DFT results

Compound  Symmetry  Case  Method  Remark  Result
GaAs  #216  substitutional Fe on the Ga site at the Ga core of a Lomer dislocation, Burgers vector 1/2⟨110⟩, line along ⟨110⟩, glide plane (001), core structure: 5/7 ring, one defect per 16.0 Å of line  r²SCAN  this method missed its lab check in Si; may be much too strong, as the cell's other dislocations add to the shear; the crystal between the cell's cores is strongly sheared  Eb to the dislocation (q = 0, Eb > 0 attractive) 0.19 eV
SiC  F-43m  Mo on Si's site at the Si core of the 90° Shockley partial, Burgers vector 1/6⟨112⟩, line along ⟨110⟩, glide plane (111), core structure: glide set, with the double-period reconstruction, one defect per 12.3 Å of line  HSE06 on r²SCAN geometries  the same calculation in r2SCAN missed its lab check in Si  binding energy to the dislocation (positive = attractive) at a Fermi level 0.64 eV above the VBM 0.96 eV; binding energy to the dislocation (positive = attractive) at a Fermi level 2.23 eV above the VBM 1.07 eV